DFT results

compound & theory & remark & result \\
\hline
P21/c MoO2(10-1) on P63mc AlN(11-20) & r2SCAN+rVV10 & this method failed a lab check: work of separation & separation work 2.05 J/m² \\
Cs$_2$PtC$_2$(10$\bar{1}$0) [P$\bar{3}$m1]/CuGaS$_2$(101) [I$\bar{4}$2d] stack & r2SCAN+rVV10 & - & separation work 0.441 J/m²; shortest nearest-neighbour distance across the interface 2.51 Å; dipole potential step across the interface -2.06 eV \\